Computed values

Si(100)-(2×1), with one NH2 and one H on each dimer, and every NH2 on the same side of the row, etch step (*Si)2(*SiH)Si(NH2) + H2O(g) → (*Si)2Si(NH2)(OH) + *SiH2 (H2O breaking the Si-Si dimer bond), 1.18 nm² cell
functional: HSE06-D3(BJ)//r²SCAN+rVV10
remark: its k-points omit Γ, so the gap may be too wide
calculated thin-slab bandgap (before the etch step, surface states included): 1.96 eV
slab valence band maximum (VBM) including surface states, relative to vacuum, before reaction: -4.84 eV
lowest unoccupied level of the slab relative to the vacuum level before reaction: -2.87 eV
calculated thin-slab band gap including surface states after the reaction step and removal of any gaseous product: 2.02 eV
highest occupied energy level of the slab relative to vacuum after the reaction step and removal of any gaseous product: -4.77 eV
lowest unoccupied energy level of the slab relative to vacuum after the reaction step and removal of any gaseous product: -2.75 eV